Simulation summary

Formula, System, Theory, Remark, ΔE‡_rev (adsorbed products → TS) [eV]
α-cristobalite SiO2(101) with 4.9 single silanols per nm², "reaction O-H* + BCl3 + NH3 → O-BCl2* + NH3·HCl (first ligand exchange), 1.63 nm² cell", HSE06-D3(BJ)//r2SCAN+rVV10 with a ωB97M-V cluster correction, r2SCAN+rVV10 missed its lab check on barriers; a higher saddle may lie on the way; the saddle covers only a later part of the step; the saddle covers only part of the step, 0.01